First-principles data

crystal & space group & system & functional & remark & result \\
\hline
Mg2Ga2S2Se3 & P-3m1 & - & rev-vdW-DF2 & - & hole mass (harmonic mean over directions) 0.482 m_e; shear modulus (Hill average) 21.54 GPa; Young's modulus (Hill average) 54.72 GPa; elastic constant C11 95.73 GPa; elastic constant C12 33.78 GPa \\
tetragonal C4GeHf4Sn & No. 82 & - & r2SCAN meta-GGA & - & hole mass (harmonic mean over directions) 1.334 m_e \\
tetragonal carbon dioxide & No. 136 & - & rev-vdW-DF2 & doubtful & hole mass (harmonic mean over directions) 3.375 m_e \\
rhombohedral AlB5N4P2 & No. 146 & biaxially strained by -0.5% in the (0001) plane & DFT-LDA & - & hole mass (harmonic mean over directions) 0.865 m_e \\
Mg2Hg3Zn2S7 & R3m & - & DFT (PBEsol) & - & hole mass (harmonic mean over directions) 0.289 m_e \\
trigonal CaO6PbTe & No. 149 & - & r2SCAN meta-GGA & - & hole mass (harmonic mean over directions) 4.103 m_e; shear modulus (Hill average) 47.30 GPa; Young's modulus (Hill average) 122.3 GPa; elastic constant C11 219.7 GPa; elastic constant C12 114.1 GPa \\
orthorhombic Al3AsN2 & No. 36 & biaxially strained by +1.5% in the (001) plane & GLLB-SC & - & hole mass (harmonic mean over directions) 1.085 m_e \\
rhombohedral CdH12O9Te & No. 146 & - & PBEsol+D3 & doubtful & hole mass (harmonic mean over directions) 4.717 m_e \\